Simulation summary

Crystal  Symmetry  Case  Theory  ⟨d(C–Al)⟩ over 3 Al neighbors of the defect C [Å]
alpha-Al2O3  R-3c, No. 167  Cu–C complex (Cu_i–C_O), C1 geometry, q = -1  RPBE at r2SCAN's lattice  1.886